Ca2SnGeP4 (I-4) was studied in HSE (remark: doubtful: the cell is unstable against strain in DFT), where its C11 equals 126.3 GPa, its C12 equals 46.66 GPa, its C13 equals 39.16 GPa, its C33 equals 34.07 GPa and its C44 equals 22.11 GPa.
Within PET-MAD-S 1.6 (machine-learned potential), Sc2ZnAl3 (R-3m) is found to have a volume per atom of 17.3 Å3/atom.
Within GGA-PBEsol, MgAuCuGa (F-43m) is found to have an electronic DOS in a window of about ±0.2 eV centered on the Fermi energy of 0.224 states/eV per atom, a mean Fermi velocity ⟨vF⟩ of 12.41 10⁵ m/s, a modulus of rigidity (Hill average) of 16.22 GPa, a VRH Young's modulus of 46.29 GPa, a C11 of 107.8 GPa and a C12 of 104.6 GPa.
Ca4OS3 (Pmn21) was studied in PBE0, where its computed energy gap equals 4.58 eV.
CsLiCdTe2 (I-4m2) was studied in WC (remark: doubtful: it includes the strain energy of another functional's geometry), where its formation energy equals -0.88 eV atom⁻¹.
Within TASK, Zr4Rh4As3P (P-43m) is found to have a harmonic mean of the directional hole effective masses of 0.302 m0.
Within HSE, SrLaKSSe2 (Cmcm) is found to have a computed energy gap of 2.96 eV.
MgLa2 (Cmcm) (-1% (001) biaxial strain) was studied in r²SCAN, where its lowest zone-center optical phonon frequency (negative if imaginary) equals 20.47 cm⁻¹.